crystal, space group, case, method, result
Ba4ZnIn2, I4/mmm, "Ga substituting for Zn, 1 in 4", hybrid DFT (HSE06), N(E) within ~0.4 eV of EF 0.777 states/eV per atom
Ba3Cu6GeSi2, "C2/m, No. 12", -, DFT-PBEsol, formation energy from the elements -0.28 eV per atom
Co5Fe2Ti, "I4/mmm, No. 139", "neutral missing Co atom (V_Co) (14-fold site), 32-atom supercell", DFT-PBEsol, average outward relaxation of the first-neighbor shell around the defect -0.006 Å; maximum host-atom displacement 0.055 Å
Ca7CuPt2O12, C2, "In substituting for Pt, 1 in 4", DFT-PBEsol, calculated maximum bandgap in the neighbourhood of the Fermi energy 1.549 eV; calculated E_LUMO − E_HOMO 0.109 eV
Al3As5B2(11-20) slab, "R3m, No. 160", thickness t = 5.6 Å, hybrid DFT (HSE06), calculated minimum direct band gap 0.717 eV
BiSb5Se2Te7, "P3m1, No. 156", "S replacing Se (S_Se) (3-fold site), 1 in every 6 substituted", HSE06+D3(BJ), calculated maximum bandgap in the neighbourhood of the Fermi energy 0.514 eV; calculated E_LUMO − E_HOMO 0.514 eV
Ga6Rh4Y, "P-6m2, No. 187", -, optB88-vdW, N(E) within ~0.4 eV of EF 0.405 states/eV per atom
L12-ordered Fe3Pt, -, "Li replacing Fe (Li_Fe), 1 in every 24 substituted", DFT (r2SCAN), total spin moment ms of the cell 71.69 μ_B; max. atomic spin moment ms 3.195 μ_B